Simulation summary

crystal & system & functional & remark & result \\
\hline
amorphous gallium tin oxide (Ga:Sn = 1:1 in atomic ratio) with interstitial hydrogen & average over sites & r2SCAN + transition-state theory & a learned potential made the glass; not checked against measurements; in r2SCAN it would probably ionise first at some sites & log10 rate constant (s⁻¹) at 100 °C for M–H → M′–H transfer over the lowest barrier, q = -1 -2.1; log10 rate constant (s⁻¹) at 250 °C for M–H → M′–H transfer over the lowest barrier, q = -1 2.1; log10 rate constant (s⁻¹) at 400 °C for M–H → M′–H transfer over the lowest barrier, q = -1 4.5 \\
F_O defect in a-In-Ga-Zn-O with a cation ratio of In:Ga:Zn = 4:1:1 & average over sites & DD-PBE0 + transition-state theory with r2SCAN prefactors & a learned potential made the glass; not checked against measurements; a lower hop is often missed; one hop doesn't show how mobile it is & log10 of the lowest-barrier F jump rate, s⁻¹, charge state +1, T = 100 °C -8.8; log10 of the lowest-barrier F jump rate, s⁻¹, charge state +1, T = 250 °C -2.5; log10 of the lowest-barrier F jump rate, s⁻¹, charge state +1, T = 400 °C 1.0 \\
O vacancy in amorphous In–Ga–Zn–O with a cation ratio In:Ga:Zn of 5:1:6 & average over sites & DD-PBE0 + transition-state theory with r2SCAN prefactors & a learned potential made the glass; not checked against measurements; leaves out hops that are too fast for the theory, which lowers the mean & lg(k/s⁻¹) of lowest-barrier vacancy hopping at 250 °C in charge state +2 7.7; lg(k/s⁻¹) of lowest-barrier vacancy hopping at 400 °C in charge state +2 8.9 \\
interstitial H in a-InGaZnO4 at a reduced density of 4.75 g/cm³ & average over sites & HISS + transition-state theory with r2SCAN prefactors & a learned potential made the glass; not checked against measurements; in r2SCAN it would probably ionise first at some sites; a larger cell would probably lower r2SCAN's barrier at some sites & order of magnitude (log10) of the per-second rate of the lowest-barrier hop from H on metal to hydroxyl at 100 °C, charge -1 -4.3; order of magnitude (log10) of the per-second rate of the lowest-barrier hop from H on metal to hydroxyl at 250 °C, charge -1 0.7 \\
amorphous indium gallium oxide (In:Ga = 2:1 in atomic ratio) with interstitial oxygen & average over sites & r2SCAN + transition-state theory & a learned potential made the glass; not checked against measurements; it may sooner change its charge at some sites; a lower hop is often missed & log₁₀(k/s⁻¹) for the lowest-barrier hop of the excess oxide ion, q = -2, 100 °C 3.2; log₁₀(k/s⁻¹) for the lowest-barrier hop of the excess oxide ion, q = -2, 250 °C 6.0; log₁₀(k/s⁻¹) for the lowest-barrier hop of the excess oxide ion, q = -2, 400 °C 7.6 \\